With LAK on r²SCAN geometries, we obtain for an O atom (neighbours Ga at 1.89 Å (which has 5 O), Zn at 2.20 Å (4 O), In at 2.20 Å (6 O), In at 2.21 Å (5 O), Zn at 2.47 Å (4 O); 2.78 Å from the defect) at an O vacancy holding one H (charge +1; as H on metal; the missing O was bonded to 2 In and 2 Zn; nearest metals Zn at 1.7 Å, Zn at 2.0 Å, In at 2.1 Å, In at 3.0 Å and In at 3.5 Å) in amorphous InGaZnO4 (cooled at 270 K/ps) (remark: such values missed their lab check; a learned potential made the glass) a ¹⁷O QCC (C_Q) of -1.51 MHz and an asymmetry η_Q of the quadrupole coupling tensor of 0.53.

With DFT-PBEsol, we obtain for a 3-atom Cu cluster on bare GaAs(110) (lowest form found, unreacted with the surface) (remark: the same calculation in r2SCAN+rVV10 missed its lab check; an atom lies within the surface) a binding energy per atom relative to isolated adatoms (positive = bound) of 0.54 eV, an energy required to detach a single atom from the cluster onto the bare surface as an isolated adatom of 0.54 eV, an excess energy per atom relative to the bulk metal of 1.03 eV and an E_bind per atom, free-atom reference (positive = stable) of 3.05 eV.